Calculated properties

TiSO₅ (space group No. 62), (001) biaxial strain, ε = +0.8%
functional: PBEsol
remark: doubtful
conduction-band effective mass: 1.04 m_e